Simulation summary

## hexagonal Mg<sub>6</sub>PtAl<sub>2</sub> [P-62m, No. 189]
r²SCAN results
volume: 19.4 Å³ per atom

## NbBi4 [P4/mcc]
a learned potential, harmonic, on a structure that the potential relaxed and DFT didn't results
lowest Γ-point optical phonon frequency from a machine-learned potential (negative if imaginary): 41 1/cm
MLIP highest zone-center phonon frequency without the non-analytical correction: 210 1/cm
lowest cell-doubling zone-boundary phonon frequency (MLIP, imaginary modes shown as negative): 21 1/cm
largest imaginary phonon frequency from a machine-learning potential (given as negative, 0 if none): 0 1/cm
upper limit of the phonon spectrum predicted by an ML potential: 214 1/cm
⟨ω<sub>ph</sub>⟩ (ML potential): 86 1/cm

## RbNaZnTe2 [C2/m]
HSE06 results
computed minimum direct energy gap: 2.84 eV

## rhombohedral YAgS<sub>2</sub> [R-3m, No. 166]
r²SCAN results
E<sub>form</sub>: -1.53 eV atom⁻¹

## monoclinic TiNbS<sub>6</sub> [Pm, No. 6]
HSE06 results
computed minimum direct energy gap: 1.11 eV

## monoclinic sodium yttrium bromide [P2<sub>1</sub>/c, No. 14]
r2SCAN+rVV10 results
volume: 28.7 Å³ per atom

## cubic CsAg [Pm-3m, No. 221]
r²SCAN results
volumetric mass density: 4.58 g/cm³
cohesive energy: 1.67 eV atom⁻¹
density of states at the Fermi energy: 0.03 per eV per atom

## YTiNbO6 [P212121]
HSE06 results
computed energy band gap: 4.72 eV

## monoclinic strontium squarate [C2/c, No. 15]
r²SCAN results
high-frequency dielectric constant ε<sub>∞</sub>: 3.00
minimum optical phonon frequency at q = 0: 52 1/cm
highest zone-centre vibrational frequency including the LO shift: 1837 1/cm

## MnGe3Te4 [P3m1]
r2SCAN+rVV10 results
maximum eigenvalue of the hole effective-mass tensor: 0.78 m₀
energy separation between the highest and second-highest valence bands at the VBM k-point: 0.34 eV
smallest splitting between the lowest and next conduction bands near the conduction band minimum: 0.00 eV
minimum VB1–VB2 splitting over states near the VBM: 0.11 eV

## monoclinic LaLuAl<sub>2</sub>O<sub>6</sub> [P2<sub>1</sub>/m, No. 11]
r²SCAN results
bulk elastic modulus: 203 GPa

## RbK2LuV2O8 [P-3m1, no. 164]
r²SCAN results
E<sub>form</sub>: -2.81 eV atom⁻¹

## cubic MoAl<sub>12</sub> [Im-3, No. 204]
PBEsol results
mean linear thermal expansion coefficient at 300 K (full QHA, PBEsol): 13.8 ×10⁻⁶ K⁻¹
proportion of the expansion from γ > 0 modes offset by γ < 0 modes at 300 K in PBEsol: 0.0 %

## Li2BeF4 [Fddd]
r2SCAN+rVV10 results
magnetization M: 0.00 μB per atom

## hexagonal BaCd<sub>3</sub>Ge<sub>2</sub> [P6/mmm, No. 191]
r²SCAN results
volumetric mass density: 6.73 g/cm³
energy relative to competing phases: 227 meV per atom
cohesive energy: 2.30 eV atom⁻¹
density of states at the Fermi energy: 0.45 per eV per atom

## NaZr2N3 [C2/m]
r²SCAN results
high-frequency dielectric constant ε<sub>∞</sub>: 8.97
lowest optic-mode frequency ω<sub>opt</sub>,min: -129 1/cm
highest zone-centre vibrational frequency including the LO shift: 643 1/cm
highest principal index of refraction: 3.05
maximum principal value of the zirconium Born effective charge tensor: 9.91 e